Calculated properties

We ran r2SCAN+rVV10 on a free-standing (011) slab of polar orthorhombic (Pca21) Hf$_{0.5}$Zr$_{0.5}$O$_2$ with 8 cation layers (+1.5% in-plane biaxial strain, no adsorbates, polar axis along [001], Hf and Zr on alternating planes) (remark: not checked against measurements; it may have no barrier to the lower form; only metastable) and found that its spacing between cation layers 7 and 8 (counted from the polarization's positive face) is 1.450 Å.